isolated neutral F–Hg diatomic system, lowest-lying electronic state obtained; scalar-relativistic r²SCAN; highest occupied orbital energy (0.6 Å apart): -4.11 eV; highest occupied orbital energy (0.7 Å apart): -2.85 eV; highest occupied orbital energy (0.8 Å apart): -2.56 eV; highest occupied orbital energy (0.9 Å apart): -2.33 eV; highest occupied orbital energy (1 Å apart): -2.19 eV; highest occupied orbital energy (1.1 Å apart): -1.92 eV
isolated neutral Zn–Cs diatomic system, lowest-lying electronic state obtained; scalar-relativistic r²SCAN; highest occupied orbital energy (2.2 Å apart): -2.00 eV; highest occupied orbital energy (2.4 Å apart): -1.85 eV; highest occupied orbital energy (2.6 Å apart): -1.73 eV; highest occupied orbital energy (2.8 Å apart): -1.64 eV; highest occupied orbital energy (3 Å apart): -2.19 eV; highest occupied orbital energy (3.25 Å apart): -2.22 eV
an isolated pair of neutral Fe and Os atoms, lowest electronic state found; scalar-relativistic r²SCAN; highest occupied orbital energy (1.3 Å apart): -3.87 eV; highest occupied orbital energy (1.4 Å apart): -3.94 eV; highest occupied orbital energy (1.5 Å apart): -4.03 eV; highest occupied orbital energy (1.6 Å apart): -4.32 eV; highest occupied orbital energy (1.8 Å apart): -4.47 eV; highest occupied orbital energy (2 Å apart): -4.33 eV
an isolated pair of neutral Cr and Os atoms, lowest electronic state found; scalar-relativistic r²SCAN; highest occupied orbital energy (1.3 Å apart): -3.55 eV; highest occupied orbital energy (1.4 Å apart): -3.65 eV; highest occupied orbital energy (1.5 Å apart): -3.76 eV; highest occupied orbital energy (1.6 Å apart): -3.52 eV; highest occupied orbital energy (1.8 Å apart): -3.97 eV; highest occupied orbital energy (2 Å apart): -3.97 eV